Computed values

With HSE, we obtain for a Ge vacancy near the interface of pseudomorphic Si0.5Ge0.5 on Si(001) (4.9 Å into the Si0.5Ge0.5 from interface 1, at a site bonded to 2 Ge + 2 Si) (remark: one site in one model; this method missed its lab check) a transition level above valence band of Si0.5Ge0.5 (0/-1) of 0.38 eV, a transition level below conduction band of Si0.5Ge0.5 (0/-1) of 0.35 eV, a transition level above valence band of Si (0/-1) of 0.89 eV, a transition level below conduction band of Si (0/-1) of 0.23 eV, a transition level above valence band of Si0.5Ge0.5 (-1/-2) of 0.53 eV and a transition level below conduction band of Si0.5Ge0.5 (-1/-2) of 0.21 eV.
With HISS, we obtain for interstitial H near the interface of SiO₂ on Si₀.₅Ge₀.₅(001) strained to Si (interface 1, 8.4 Å into the Si₀.₅Ge₀.₅, charge-dependent bonding: 1 Ge + 1 Si (q = +1), 1 Si (q = -1)) (remark: one site in one model; a metastable level in HSE06; the same calculation in HSE06 missed its lab check) a transition level above valence band of Si0.5Ge0.5 (+1/0) of 0.74 eV and a transition level above valence band of Si0.5Ge0.5 (0/-1) of 0.20 eV.
With r²SCAN, we obtain for a Si dangling bond backed by two Si and one Ge near the interface of the HfO₂/SiO₂ stack on Si₀.₅Ge₀.₅(001) strained to Si (depth 0.6 Å in Si₀.₅Ge₀.₅ from interface 1, upper Si₀.₅Ge₀.₅(001)/SiO₂ interface) (remark: one site in one model; the same calculation in HSE06 failed its lab check on Si and SiC) a transition level above valence band of Si0.5Ge0.5 (0/-1) of 0.10 eV.